| formula | space group | theory | remark | alloy formation enthalpy from the Imm2 parent compounds Ga2AlN2P and Ga2AlN2Sb [meV/atom] |
|---|---|---|---|---|
| Ga4Al2N4SbP | Cm, no. 8 | PET-OMat-S (machine-learned potential) | doubtful: the cell and its end members may not have kept one structure | 36.39 |